[r²SCAN] Y3Au2Zn in P4/mmm, (110) facet, slab thickness = 7.5 Å: avg. NN distance rNN = 3.005 angstrom, slab thickness d between the centres of the outermost atoms = 5.072 angstrom, smallest interatomic separation = 2.930 angstrom
[r²SCAN] CaHg2 in P6/mmm, (11-20) surface, 12.2 Å film: avg. NN distance rNN = 3.012 angstrom, slab thickness d between the centres of the outermost atoms = 10.28 angstrom, smallest interatomic separation = 2.853 angstrom
[r²SCAN] HfPo in P63/mmc, (11-20) facet, slab thickness = 9.3 Å: avg. NN distance rNN = 2.894 angstrom, slab thickness d between the centres of the outermost atoms = 8.138 angstrom, smallest interatomic separation = 2.780 angstrom
[r²SCAN] Co2Pt4Ni3 in C2/m, (001) facet, slab thickness = 12.8 Å: avg. NN distance rNN = 2.512 angstrom, slab thickness d between the centres of the outermost atoms = 10.54 angstrom, smallest interatomic separation = 2.408 angstrom
[PBEsol] Ca2Mn2P2N in C2/m, (010) facet, slab thickness = 3.7 Å: avg. NN distance rNN = 2.037 angstrom, slab thickness d between the centres of the outermost atoms = 1.941 angstrom, smallest interatomic separation = 1.709 angstrom
[PBEsol] PrCrO4 (praseodymium chromate(V)) in I41/amd, (110) facet, slab thickness = 10.2 Å: avg. NN distance rNN = 1.801 angstrom, slab thickness d between the centres of the outermost atoms = 9.555 angstrom, smallest interatomic separation = 1.667 angstrom
[r²SCAN] Co2Pt3Cu in P4/mmm, (101) surface, 5.2 Å film: avg. NN distance rNN = 2.472 angstrom, slab thickness d between the centres of the outermost atoms = 3.992 angstrom, smallest interatomic separation = 2.283 angstrom
[r²SCAN] AgCu4Al3 in P3m1, (11-20) surface, 4.1 Å film: avg. NN distance rNN = 2.480 angstrom, slab thickness d between the centres of the outermost atoms = 2.906 angstrom, smallest interatomic separation = 2.313 angstrom
[r²SCAN] Au6Ag2Ge in Cmmm, (110) facet, slab thickness = 13.8 Å: avg. NN distance rNN = 2.754 angstrom, slab thickness d between the centres of the outermost atoms = 11.87 angstrom, smallest interatomic separation = 2.658 angstrom
[r²SCAN] FePt3 in I4/mmm, (100) facet, slab thickness = 3.9 Å: avg. NN distance rNN = 2.573 angstrom, slab thickness d between the centres of the outermost atoms = 1.866 angstrom, smallest interatomic separation = 2.565 angstrom
[r²SCAN] Ta3W2Mo in P4/mmm, (110) facet, slab thickness = 9.1 Å: avg. NN distance rNN = 2.739 angstrom, slab thickness d between the centres of the outermost atoms = 6.808 angstrom, smallest interatomic separation = 2.732 angstrom
[r²SCAN] La2Mo2C3 in C2/m, (010) surface, 8.6 Å film: avg. NN distance rNN = 2.160 angstrom, slab thickness d between the centres of the outermost atoms = 7.082 angstrom, smallest interatomic separation = 1.976 angstrom